First-principles data

formula  case  method  remark  ΔE of dissociation at 0 K [eV]
reaction FeF(CO)4⁺(g) → FeF(CO)3⁺(g) + CO(g)  -  ωB97M-V//ωB97X-D3(BJ)  not checked against measurements; far from the other functionals; a ground state's spin is unsure  0.50
gas-phase unimolecular decomposition of the AsHBr cation to AsH + Br⁺  -  ωB97M-V//ωB97X-D3(BJ)  not checked against measurements  5.52
gas-phase dissociation Rh(Me-amd)(cod)⁺ → Rh(Me-amd) + cod⁺  Me-amd: N,N'-dimethylacetamidinato, cod: 1,5-cyclooctadiene  ωB97M-V//ωB97X-D3(BJ)  not checked against measurements; a ground state's spin is unsure  5.66
the gas-phase dissociation CNMe⁻ (in loosely held pieces) → CH2NC + H⁻  parent molecule: methyl isocyanide  ωB97M-V//ωB97X-D3(BJ)  not checked against measurements; the ion is at best metastable; a dipole-bound anion wouldn't show in this basis  3.04